Computed values

We ran PET-OMat-S+D3(BJ) (machine-learned potential) on a (100) slab of Ca2MgS3 in Immm (film 11.6 angstroms in thickness) and found that its specific surface energy is 1.21 J/m^2. We ran DFT (PBEsol) on a (110) slab of Mg3BN3 (magnesium boronitride) in P4/mmm (film 6.5 angstroms in thickness) and found that its specific surface energy is 0.80 J/m^2. When a (010) slab of NaHgSe in C2/m (film 13.4 angstroms in thickness) is calculated with HSE12 (remark: doubtful: it includes the strain energy of another functional's geometry), the specific surface energy is 0.19 J/m^2. We ran HISS on a (11-20) slab of Au3Ag2Sn3 in P6_3/mcm (film 8.2 angstroms in thickness) (remark: doubtful: it includes the strain energy of another functional's geometry) and found that its specific surface energy is 0.57 J/m^2. When a (110) slab of CuAuSn in F-43m (film 6.4 angstroms in thickness) is calculated with PET-MAD-S 1.6 (machine-learned potential), the specific surface energy is 0.87 J/m^2. We ran r2SCAN meta-GGA on the (001) surface of PdHg in P213 (5.2 Å film) and found that its specific surface energy is 0.75 J/m^2. We ran DFT-LDA on a (001) slab of ZrS2 (zirconium(IV) sulfide) in Fd-3m (film 12.9 angstroms in thickness) (remark: doubtful: it includes the strain energy of another functional's geometry) and found that its specific surface energy is 0.66 J/m^2. When the (10-10) surface of Zr2AgZn6 in P6/mmm (13.1 Å film) is calculated with SevenNet-0 (machine-learned potential), the specific surface energy is 1.20 J/m^2. When a (010) slab of Ga2AlAs3 in Cc (film 10.4 angstroms in thickness) is calculated with DFT-LDA (remark: doubtful: it includes the strain energy of another functional's geometry), the specific surface energy is 0.71 J/m^2. We ran DFT (PBEsol) on a (110) slab of Nb4Mo in I4/m (film 20.6 angstroms in thickness) and found that its specific surface energy is 2.67 J/m^2. When a (001) slab of NaScGe2O6 in C2/c (film 8.0 angstroms in thickness) is calculated with HSE06 hybrid DFT, the specific surface energy is 1.19 J/m^2. When the (100) surface of In3Al2PAs4 in Imm2 (6.2 Å film) is calculated with r²SCAN+D3(BJ), the specific surface energy is 0.88 J/m^2. We ran GAM on a (10-10) slab of Ti2Si in P-62m (film 5.9 angstroms in thickness) (remark: doubtful: it includes the strain energy of another functional's geometry) and found that its specific surface energy is 2.88 J/m^2. We ran r2SCAN meta-GGA on a (100) slab of Ge5Si3C2 in Imm2 (film 7.2 angstroms in thickness) and found that its specific surface energy is 1.14 J/m^2. When a (010) slab of ZrTi2WN2 in Amm2 (film 3.5 angstroms in thickness) is calculated with DFT (PBEsol), the specific surface energy is 2.39 J/m^2. When a (100) slab of BaAg2SiSe2Te2 in C2 (film 14.7 angstroms in thickness) is calculated with HSE06 hybrid DFT, the specific surface energy is 0.16 J/m^2. We ran DFT (PBEsol) on a (100) slab of marcasite iron disulphide in Pnnm (film 4.4 angstroms in thickness) and found that its specific surface energy is 2.20 J/m^2. When a (11-20) slab of ilmenite nickel titanium oxide in R-3 (film 10.0 angstroms in thickness) is calculated with PET-OMat-S (machine-learned potential) (remark: not the ground state), the specific surface energy is 1.33 J/m^2. When a (10-11) slab of Pd2CuSn4 in R-3m (film 7.4 angstroms in thickness) is calculated with r2SCAN meta-GGA, the specific surface energy is 0.69 J/m^2. We ran PET-OMat-S (machine-learned potential) on a (110) slab of Fe3CoPt4 in P4/mmm (film 7.6 angstroms in thickness) and found that its specific surface energy is 2.18 J/m^2. We ran DFT-LDA on a (100) slab of NbCu2 in I4/mmm (film 4.1 angstroms in thickness) (remark: doubtful: it includes the strain energy of another functional's geometry) and found that its specific surface energy is 2.44 J/m^2. We ran HSE06 hybrid DFT on a (110) slab of MnAu2Ga in Fm-3m (film 4.5 angstroms in thickness) (remark: doubtful: it includes the strain energy of another functional's geometry) and found that its specific surface energy is 0.68 J/m^2. When a (100) slab of LaTi2Ga4 in I4/mmm (film 6.8 angstroms in thickness) is calculated with HISS (remark: doubtful: it includes the strain energy of another functional's geometry), the specific surface energy is 1.50 J/m^2. When a (110) slab of TaPt2 in I4/mmm (film 4.8 angstroms in thickness) is calculated with AM05 (remark: doubtful: it includes the strain energy of another functional's geometry), the specific surface energy is 2.18 J/m^2.